Simulation summary

According to GGA-PBEsol, VCu8 (#139) (remark: not the ground state) has a single-crystal elastic constant C13 of 149.4 GPa, a single-crystal elastic constant C33 of 185.7 GPa, a single-crystal elastic constant C44 of 89.22 GPa, a largest atomic spin magnetic moment of 1.650 Bohr magnetons, a Poisson's ratio from the Hill-averaged bulk and shear moduli of 0.366 and an aggregate compressional wave velocity VP of 5.043 km s⁻¹.